Calculated properties

GeSi₅(100) surface (Imm2, orthorhombic), 3.9 Å film, hydrogen-capped; DFT-r2SCAN; electron affinity: 2.9 eV
Bi₂Sb₂Se₃Te₃ (C2/m, monoclinic), 2D form, 1 layer; HSE06@PBE; electron affinity: 4.4 eV
HgTeWO₆(100) surface (P-42₁m, tetragonal), 10.6 Å film; DFT-PBE; electron affinity: 5.1 eV
InAlO₃(11-20) surface (R3c, rhombohedral), 7.8 Å film; DFT-PBE; electron affinity: 4.8 eV
zincblende SiGe(110) surface (F-43m, cubic), 15.7 Å film, hydrogen-capped; DFT (LDA); electron affinity: 3.4 eV
Cd2SSe (R3m), (11-20) surface, 8.6 Å film; DFT-PBE; electron affinity: 4.4 eV
silver perrhenate(001) surface (I4₁/a, tetragonal), 5.8 Å film; DFT-PBE; electron affinity: 5.2 eV
Ga₂AsSb(11-20) surface (R3m, rhombohedral), 8.3 Å film; DFT-PBEsol; electron affinity: 4.0 eV
wurtzite silicon carbide(10-10) surface, 8.0 Å film, hydrogen-capped; DFT-PBEsol; electron affinity: 2.2 eV
Mg₃Zn₂O₅(110) surface (I4/mmm, tetragonal), 6.4 Å film; r²SCAN+D3(BJ)-ATM; electron affinity: 2.3 eV
InAl2As3 (P3m1), (11-20) surface, 8.2 Å film; DFT-PBE; electron affinity: 4.1 eV
GeSiO₄(001) surface (P2₁, monoclinic), 14.1 Å film; HSE06@PBE; electron affinity: 4.9 eV